DFT results

PBEsol gives the point defect Li_Cu in Al6Cu2Ru (P-3m1) (on 1 of 8 sublattice sites) a density of states within about 0.4 eV of the Fermi level of 0.396 states/eV per atom.